First-principles data

Q: What does r2SCAN+rVV10 give for La4SnBiSe2 (space group P2/m, #10)?
A: The reflectivity at 450 nm is 33 %, the reflectivity at 550 nm is 34 %, the reflectivity at 633 nm is 33 % and the reflectivity at 650 nm is 33 %.

Q: What does r2SCAN give for Pt6Zn5Ga (space group Immm, #71)?
A: The reflectivity at 450 nm is 49 %, the reflectivity at 550 nm is 54 %, the reflectivity at 633 nm is 58 % and the reflectivity at 650 nm is 58 %.

Q: What does r2SCAN give for Sc6RhPd5 (space group Cmmm, #65)?
A: The reflectivity at 450 nm is 25 %, the reflectivity at 550 nm is 40 %, the reflectivity at 633 nm is 55 % and the reflectivity at 650 nm is 57 %.

Q: What does r2SCAN give for HfRhIrIn (space group F-43m, #216)?
A: The reflectivity at 450 nm is 40 %, the reflectivity at 550 nm is 40 %, the reflectivity at 633 nm is 50 % and the reflectivity at 650 nm is 50 %.

Q: What does r2SCAN give for LaRhGa5 (space group P4/mmm)?
A: The reflectivity at 450 nm is 57 %, the reflectivity at 550 nm is 61 %, the reflectivity at 633 nm is 61 % and the reflectivity at 650 nm is 61 %.

Q: What does r2SCAN give for Y3Mg2Ir3Zn (space group Amm2, #38)?
A: The reflectivity at 450 nm is 57 %, the reflectivity at 550 nm is 56 %, the reflectivity at 633 nm is 59 % and the reflectivity at 650 nm is 59 %.

Task: estimate the r2SCAN result for Ni9SnGe2 (space group P4/mmm, #123).
Answer: reflectivity at 450 nm 57 %, reflectivity at 550 nm 67 %, reflectivity at 633 nm 71 % and reflectivity at 650 nm 72 %

Task: estimate the r2SCAN result for MgPd4GaAl2 (space group R-3m, #166).
Answer: reflectivity at 450 nm 29 %, reflectivity at 550 nm 53 %, reflectivity at 633 nm 84 % and reflectivity at 650 nm 87 %

Q: What does r2SCAN give for ScIrAl5 (space group P4/mmm)?
A: The reflectivity at 450 nm is 51 %, the reflectivity at 550 nm is 54 %, the reflectivity at 633 nm is 53 % and the reflectivity at 650 nm is 53 %.

Q: What does r2SCAN give for Ta2Mo3 (space group P4/mmm, #123)?
A: The reflectivity at 450 nm is 52 %, the reflectivity at 550 nm is 54 %, the reflectivity at 633 nm is 57 % and the reflectivity at 650 nm is 58 %.

Q: What does r2SCAN give for La3PdO (space group Pnma)?
A: The reflectivity at 450 nm is 40 %, the reflectivity at 550 nm is 56 %, the reflectivity at 633 nm is 61 % and the reflectivity at 650 nm is 61 %.

Q: What does r2SCAN give for LaYPd4Ge2 (space group P-6m2, #187)?
A: The reflectivity at 450 nm is 34 %, the reflectivity at 550 nm is 31 %, the reflectivity at 633 nm is 39 % and the reflectivity at 650 nm is 42 %.

Q: What does r2SCAN give for HfNbRh6 (space group P4/mmm)?
A: The reflectivity at 450 nm is 57 %, the reflectivity at 550 nm is 63 %, the reflectivity at 633 nm is 60 % and the reflectivity at 650 nm is 59 %.

Q: What does r2SCAN give for Nb6Mo5Cu (space group Immm)?
A: The reflectivity at 450 nm is 58 %, the reflectivity at 550 nm is 63 %, the reflectivity at 633 nm is 67 % and the reflectivity at 650 nm is 67 %.

Q: What does r2SCAN give for Ce2NbWN6 (space group P21/c, #14)?
A: The reflectivity at 450 nm is 38 %, the reflectivity at 550 nm is 43 %, the reflectivity at 633 nm is 44 % and the reflectivity at 650 nm is 44 %.

Q: What does r2SCAN give for YNiGa2Al2 (space group Cmcm, #63)?
A: The reflectivity at 450 nm is 59 %, the reflectivity at 550 nm is 56 %, the reflectivity at 633 nm is 58 % and the reflectivity at 650 nm is 59 %.